compound; system; functional; remark; initial-state O 1s binding-energy shift (relative to its element's mean in the defect-free film) [eV]; initial-state O 1s binding-energy shift (relative to the same atom without the defect) [eV]
low-density amorphous InGaZnO4 (4.75 g/cm³); "O atom (bonded to 2 In and 1 Zn; 3.76 Å from the defect) at an O vacancy holding two H (charge 0; as two H on metals; the missing O was bonded to 2 In, 1 Ga and 1 Zn; nearest metals In at 2.0 Å, Ga at 2.3 Å, In at 2.5 Å, Zn at 2.5 Å and Zn at 3.4 Å)"; r²SCAN; "not checked against measurements; a learned potential made the glass; with the core hole its sign may differ"; 0.10; 0.24